{"compound": "VN(111)/Pca2_1-HfO2(111)/VN(111) junction in short circuit with N termination of both electrodes", "system": "6 cation planes thick, rock-salt VN strained to fit the film, abrupt single-domain model, polarization counted from cubic fluorite, at the interface that the polarization points away from", "method": "r2SCAN+rVV10", "remark": "not checked against measurements; the electrode is strained by up to 7.3%; an electrode reconstructed", "number of contacts per unit area between film Hf and electrode V atoms [per nm²]": 11.1, "shortest contact distance between film Hf and electrode V atoms [Å]": 2.99, "⟨d⟩ of Hf(film)–V(electrode) contacts [Å]": 3.45}